First-principles data

Cd3Zn3S2Te4 in Cm, +1% biaxial strain in the (001) plane / DFT (PBEsol) / lowest optical phonon at the zone centre (negative if imaginary) 22.82 cm⁻¹
ordered Sn0.5Ge0.5O2 in I41md / DFT (r2SCAN) / static permittivity 15.2
As3CuGe2 in Imm2 / PET-MAD-S 1.6 (machine-learned potential) (remark: metallic, and in good metals electrons carry most of the heat; the lattice part leaves out scattering by electrons, so may be too high) / lowest optical phonon at the zone centre (negative if imaginary) 70.35 cm⁻¹ / mean lattice thermal conductivity at 300 K 15.45 W/(m K) / mean lattice thermal conductivity at 300 K with a single isotope of each element 15.76 W/(m K)
AsBeHMg in P3m1 / hybrid DFT (HSE06) / calculated band gap 0.00 eV
HgMn3Te4 in P1, uniaxial [010] strain of +3% / hybrid DFT (HSE06) / calculated band gap 1.86 eV
ordered CdAs0.5P1.5 in C2 / PET-MAD-S 1.6 (machine-learned potential) / volume 23.3 Å³ per atom
AgAs2Ga3Se2 in P-4m2 / hybrid DFT (HSE06) / calculated band gap 0.91 eV
Al in P6/mmm / hybrid DFT (HSE06) / lowest optical phonon at the zone centre (negative if imaginary) -79.22 cm⁻¹
Cs2TeF4Br2 in I4/mmm / DFT (r2SCAN) / highest zone-centre vibration of the computed cell 477.4 cm⁻¹
O3SrZn2 in Immm, biaxial ε∥ = -4.5%, (001) plane / optB86b-vdW / calculated smallest direct gap 1.989 eV
AgAl2SrZn in Imm2 / AM05 / volume 21.0 Å³ per atom
indium gallium zinc oxide (InGaZnO4) in R3m, biaxial ε∥ = +2%, (0001) plane / DFT (PBEsol) / volume 11.9 Å³ per atom